Simulation summary

Compound & Symmetry & Functional & Remark & Magnetic moment per atom [μB/atom] \\
\hline
MnHgCdMgO4 & Cm, #8 & GGA-PBEsol & not the ground state & 0.54 \\
Fe2SrF6 & P-31m, #162 & r²SCAN & - & 0.89 \\